DFT results

rhombohedral CaPb$_{2}$Sb$_{2}$ in No. 166 | r2SCAN | volume: 33.7 Å³ per atom